DFT results

RPBE predicts that ferruccite (NaBF4) (Cmcm) (-0.5% biaxial strain in the (100) plane) has an energy difference ΔE with respect to the unstrained lattice of 0.124 meV/atom and an average in-plane stress (σxx + σyy)/2 (tensile > 0) of -0.310 GPa.

PET-OMat-S (machine-learned potential) gives InSb (indium antimonide) (+2% biaxial strain in the (001) plane) an energy difference ΔE with respect to the unstrained lattice of 3.394 meV/atom and an average in-plane stress (σxx + σyy)/2 (tensile > 0) of 0.800 GPa.

PET-MAD-S 1.6+D3(BJ) (machine-learned potential) gives WMoS2Se2 (No. 8) (+1.6% uniaxial strain along [010]) an energy difference ΔE with respect to the unstrained lattice of 2.825 meV/atom and a tension-positive uniaxial stress of 2.983 GPa.

r2SCAN meta-GGA gives Ba2ScTaO6 (Pmm2) (+1.5% uniaxial strain along [100]) an energy difference ΔE with respect to the unstrained lattice of 2.490 meV/atom and a tension-positive uniaxial stress of 3.901 GPa.

SevenNet-l3i5 (machine-learned potential) predicts that TaNbC2 (No. 187) (+1.6% biaxial strain in the (0001) plane) has an energy difference ΔE with respect to the unstrained lattice of 9.868 meV/atom and an average in-plane stress (σxx + σyy)/2 (tensile > 0) of 7.117 GPa.

PET-OMat-S (machine-learned potential) predicts that PbSiC2 (No. 156) (-3% biaxial strain in the (0001) plane, other dimensions held) has an energy difference ΔE with respect to the unstrained lattice of 28.10 meV/atom and an average in-plane stress (σxx + σyy)/2 (tensile > 0) of -10.85 GPa.

GFN1-xTB (tight binding) predicts that ZrTi5N6 (No. 12) (+2.4% uniaxial strain along [100]) has an energy difference ΔE with respect to the unstrained lattice of 5.075 meV/atom and a tension-positive uniaxial stress of 6.730 GPa.

EAM (force field) gives NiAl7 (No. 187) (+1.5% biaxial strain in the (0001) plane) an energy difference ΔE with respect to the unstrained lattice of 2.935 meV/atom and an average in-plane stress (σxx + σyy)/2 (tensile > 0) of 1.882 GPa.

PET-MAD-S 1.6 (machine-learned potential) gives Ti3AlC2 (titanium aluminum carbide 312) (No. 194) (-0.5% biaxial strain in the (0001) plane) an energy difference ΔE with respect to the unstrained lattice of 0.710 meV/atom and an average in-plane stress (σxx + σyy)/2 (tensile > 0) of -1.786 GPa.

PBE+D3(BJ) predicts that BiSbTe2 (No. 156) (-2.4% biaxial strain in the (0001) plane) has an energy difference ΔE with respect to the unstrained lattice of 8.204 meV/atom and an average in-plane stress (σxx + σyy)/2 (tensile > 0) of -1.721 GPa.

DFT (PBEsol) predicts that LuGaPAs (No. 25) (+0.8% biaxial strain in the (010) plane) has an energy difference ΔE with respect to the unstrained lattice of 1.098 meV/atom and an average in-plane stress (σxx + σyy)/2 (tensile > 0) of 0.920 GPa.

DFT (PBEsol) predicts that Mg2ZnO3 (No. 139) (-1.6% uniaxial strain along [100]) has an energy difference ΔE with respect to the unstrained lattice of 2.203 meV/atom and a tension-positive uniaxial stress of -4.639 GPa.